Within HSE06, substitutional iridium (Ir_{Si}) in silicon-I (charge 0, spin 1/2, about C3v symmetry, nucleus: Si with 1 Ir at 2.31 Å and 3 Si at 2.35 to 2.39 Å, 2.31 Å from the atom with the most spin, mean of 3 alike) (remark: rough, as it's sensitive to the k-mesh; the isotropic part lacks core polarization) is found to have a principal ²⁹Si hyperfine value (smallest in size) of 2.12 MHz, a principal ²⁹Si hyperfine value (middle in size) of 3.79 MHz and a principal ²⁹Si hyperfine value (largest in size) of -5.69 MHz. Within HSE06, interstitial N in 4H-SiC (space group P63mc) (4H polytype, charge +2, spin 1/2, about Cs symmetry, nucleus: Si with 3 C at 1.83 to 1.86 Å and 1 N at 1.84 Å, 1.84 Å from the atom with the most spin, mean of 2 alike) (remark: the isotropic part lacks core polarization) is found to have a principal ²⁹Si hyperfine value (smallest in size) of 10.3 MHz, a principal ²⁹Si hyperfine value (middle in size) of 11.1 MHz and a principal ²⁹Si hyperfine value (largest in size) of 11.3 MHz. Within HSE06, the tantalum interstitial (Ta_{i}) in beta-silicon nitride (space group No. 176) (charge +3, spin 1, about S6 symmetry, nucleus: Si with 4 N at 1.71 to 1.80 Å, 3.48 Å from the atom with the most spin, mean of 6 alike) (remark: the isotropic part lacks core polarization) is found to have a principal ²⁹Si hyperfine value (smallest in size) of -7.21 MHz, a principal ²⁹Si hyperfine value (middle in size) of -7.40 MHz and a principal ²⁹Si hyperfine value (largest in size) of -9.18 MHz.